{"compound": "underdense amorphous InGaZnO4 of density 4.75 g/cm³", "system": "Ga atom (bonded to 4 O; 3.63 Å from the defect) at an O vacancy (charge +2; the missing O was bonded to 2 In and 1 Ga; nearest metals Ga at 1.7 Å, In at 2.5 Å, In at 2.7 Å, Zn at 3.1 Å and In at 3.4 Å)", "method": "r2SCAN", "remark": "such values missed their lab check; a learned potential made the glass", "⁷¹Ga C_Q [MHz]": -28.2, "quadrupolar asymmetry parameter η_Q": 0.23}